According to PBEsol on HSE06 geometries, C on O's site next to S on O's site in monoclinic HfO2 [P21/c] (charge -1, spin 1/2, on the O site with 4 Hf at a mean 2.20 Å and the O site with 3 Hf at a mean 2.08 Å, about C1 symmetry, nucleus: Hf with 6 O at 2.08 to 2.31 Å and 1 C at 2.17 Å, 2.17 Å from the atom with the most spin) (remark: this charge is never the stable one; the isotropic part lacks core polarization) has a ¹⁷⁷Hf Fermi contact hyperfine interaction of 165 MHz and an axial part (A∥ − A_iso)/2 of the ¹⁷⁷Hf hyperfine tensor of 13.8 MHz.